DFT results

Within HSE06 with charged-cell correction, 4H-SiC grown at T = 2100 °C with anion share 1 and doped with Al to 10^20.05 cm^-3 is found to have an acceptor ionization energy of 0.213 eV. Within HSE06 with PBEsol spin-orbit shift, MoTe2, doped with 10^20.7 cm⁻³ Nb, grown at 425 °C with anion share 0.3 and 10^0 bar of hydrogen, annealed at 425 °C is found to have an acceptor ionization energy of 0.108 eV. Within our DFT code (r2SCAN), CuGaO2 grown at 880 °C (anion share 1, Cu share 1) with Mg at a doping level of 10^20.6 cm⁻³ is found to have an acceptor ionization energy of 0.452 eV. Within VASP (PBEsol with hybrid band edges), Cu2O, doped with 10^18 cm⁻³ Na, grown at 880 °C with anion share 0.8 is found to have an acceptor ionization energy of 0.145 eV and a base-10 logarithm of the compensating charge per cubic centimeter of 19.19. Within VASP (PBEsol with hybrid band edges), CuAlO2 grown at 1100 °C (anion share 1, Cu share 1) with Zn at a doping level of 10^17.6 cm⁻³ is found to have an acceptor ionization energy of 0.541 eV and a dopant supersaturation of -0.280 eV. WS2, doped with 10^20.54 cm⁻³ Ta, grown at 1100 °C with anion share 0.6 was studied in HSE06 with charged-cell correction, where its acceptor ionization energy equals 0.189 eV. AlN grown in a hydrogen ambient (10^0 bar, 1100 °C, anion share 1) with Mg at a doping level of 10^16.1 cm⁻³ and given a post-growth anneal at 600 °C was studied in HSE (33% exact exchange) (remark: hydrogen from H2 or its compound with the anion, whichever gives it the lower chemical potential), where its acceptor ionization energy equals 0.908 eV. Ge with 42% Si, doped with 10^20.2 cm⁻³ Ga and 10^20 cm⁻³ Sn, grown at 900 °C with 10^0 bar of hydrogen was studied in HSE (25% exact exchange in Si, 33% in Ge), where its acceptor ionization energy equals 0.0273 eV. Ga2O3 with 10^18.5 magnesium dopant atoms per cubic centimetre, synthesized at 1300 °C with the anion share set to 1 was studied in VASP (PBEsol with hybrid band edges), where its acceptor ionization energy equals 1.14 eV. GaAs with 10^18.5 beryllium dopant atoms per cubic centimetre, synthesized at 850 °C with the anion share set to 0.5 was studied in HSE (33% exact exchange) with PBEsol spin-orbit shift, where its acceptor ionization energy equals 0.0205 eV. Within HSE (25% exact exchange in Si, 33% in Ge), 900 °C-grown Si with 10^19.3/cm³ Ga doping is found to have an acceptor ionization energy of 0.0513 eV. GeO2 grown in a hydrogen ambient (10^0 bar, 1200 °C, anion share 1) with In at a doping level of 10^15 cm⁻³ and given a post-growth anneal at 1000 °C was studied in HSE (33% exact exchange) with charged-cell correction (remark: hydrogen from H2 or its compound with the anion, whichever gives it the lower chemical potential), where its acceptor ionization energy equals 0.609 eV. Within HSE (33% exact exchange) with PBEsol spin-orbit shift, CuI with 20% CuBr, doped with 10^16.5 cm⁻³ Li, grown at 350 °C with anion share 1 is found to have an acceptor ionization energy of 0.167 eV. beryllium-doped GaN (10^19 cm⁻³) codoped with indium (10^19 cm⁻³) and grown at T = 700 °C with anion share 1 was studied in VASP (PBEsol with hybrid band edges), where its acceptor ionization energy equals 0.406 eV. Within HSE06 with PBEsol spin-orbit shift, niobium-doped MoS2 containing 50 mol% WS2, with a dopant concentration of 10^20.63 cm⁻³, after growth in 10^−3.5 bar of hydrogen at 900 °C and anion share 0.85 followed by annealing at 425 °C (remark: hydrogen from H2 or its compound with the anion, whichever gives it the lower chemical potential) is found to have an acceptor ionization energy of 0.172 eV. CuGaSe2 grown at 950 °C (anion share 0.5, Cu share 1) with Be at a doping level of 10^16 cm⁻³ was studied in our DFT code (r2SCAN), where its acceptor ionization energy equals 0.0408 eV and its dopant supersaturation equals -1.31 eV. Within VASP (PBEsol with hybrid band edges), CuScO2 grown at 1100 °C (anion share 0.7, Cu share 1) with Mg at a doping level of 10^20.7 cm⁻³ is found to have an acceptor ionization energy of 0.256 eV. Within HSE (25% exact exchange in Si, 33% in Ge), Si with 10% Ge, doped with 10^20.1 cm⁻³ Ga, grown at 700 °C is found to have an acceptor ionization energy of 0.0472 eV. Within VASP (PBEsol with hybrid band edges), AlN, doped with 10^15.7 cm⁻³ Mg and 10^19 cm⁻³ In, grown at 900 °C with anion share 1 and 10^0 bar of hydrogen, annealed at 850 °C (remark: hydrogen from H2 or its compound with the anion, whichever gives it the lower chemical potential) is found to have an acceptor ionization energy of 1.22 eV. Within HSE (25% exact exchange in Si, 33% in Ge), 900 °C-grown Ge with 10^20.25/cm³ Ga doping is found to have an acceptor ionization energy of 0.00983 eV. Within HSE (25% exact exchange, 33% in cubic BN), BAs with 10^17 beryllium dopant atoms per cubic centimetre, synthesized at 900 °C with the anion share set to 1 is found to have an acceptor ionization energy of 0.0488 eV. GaSb with 10^19 beryllium dopant atoms per cubic centimetre, synthesized at 500 °C with the anion share set to 0.6 was studied in HSE (33% exact exchange) with PBEsol spin-orbit shift, where its acceptor ionization energy equals 0.0107 eV. Within VASP (PBEsol with hybrid band edges), cubic GaN with 24% cubic AlN, doped with 10^16 cm⁻³ Mg, grown at 920 °C with anion share 1 is found to have an acceptor ionization energy of 0.203 eV. Within HSE (33% exact exchange) with PBEsol spin-orbit shift, lithium-doped CuI (10^15.1 cm⁻³) codoped with cadmium (10^15 cm⁻³) and grown at T = 285 °C with anion share 1 is found to have an acceptor ionization energy of 0.150 eV.